Calculated properties

formula	system	method	remark	isotropic part of the 77Se hyperfine tensor at the atom with the largest spin, charge state +3 [MHz]
a W vacancy near the interface of amorphous HfO2 on monolayer WSe2	3.2 Å into the monolayer WSe2 from interface 1, at a site bonded to 6 Se	HSE06+D3(BJ)	one site in one model; the defect moves or rebonds away from this site; this method missed its lab check	11.4